Calculated properties

At the PBEsol Born charges level, the cell's unreacted O-H bonds (1, held in place) around the step O-H* + Hf(NEtMe)4 → O-Hf(NEtMe)3* + HNEtMe on (OH + H)/Ge(100)-(2×1) with one pair on every dimer and all pairs oriented alike along the row (computational cell 1.3 nm² in area) (remark: not checked against measurements; the product may have lower forms; rough, from few k-points) shows a total IR intensity of their stretching modes after the reaction step (electric field normal to the surface) of 8 km/mol. At the PBEsol Born charges level, the cell's unreacted N-H bonds (19, held in place) around the step N-H* + Si(nPr)Cl3 → N-Si(nPr)Cl2* + HCl on (0001) surface of β-Si3N4 bearing 6.0 NH2 and 6.0 NH per square nanometer (computational cell 1.5 nm² in area) (remark: not checked against measurements; rough, from few k-points) shows an integrated molar absorption coefficient summed over their IR stretching bands (before the step, field normal to the surface) of 199 km/mol.